AgHS in Aem2, nanosheet, 4 ML; HISS; mean electron effective mass: 0.57 electron masses
IrKSeTe in C2/m; r2SCAN (remark: doubtful); mean electron effective mass: 0.32 electron masses
Ge₃Si₂Sn in C2/m; HSE06; mean electron effective mass: 0.07 electron masses
KNaPdSe₂ in Cmc2₁; r2SCAN; mean electron effective mass: 0.62 electron masses
AlAsIn₄Sb₄ in Imm2; r2SCAN (remark: doubtful: the gap is so narrow that the bands may be inverted); mean electron effective mass: 0.02 electron masses
SSe₂Sr₃ in Immm; v2-sregTM (remark: doubtful); mean electron effective mass: 0.40 electron masses
AcBrFI in R3m, nanosheet, 2 ML; HSEsol; mean electron effective mass: 0.51 electron masses
BaMgO₂ in Pnma; r2SCAN; mean electron effective mass: 0.56 electron masses
Ca₂In₂S₅ in P-3m1; rSCAN; mean electron effective mass: 0.23 electron masses
C₆Co₂NP₅Sr₆ in Pm; r2SCAN+rVV10; mean electron effective mass: 1.12 electron masses
scheelite LuNbO4 in I41/a; PBEsol (remark: doubtful); mean electron effective mass: 2.11 electron masses
BiBrCa₄Te₂ in Cccm; WC (remark: doubtful); mean electron effective mass: 0.26 electron masses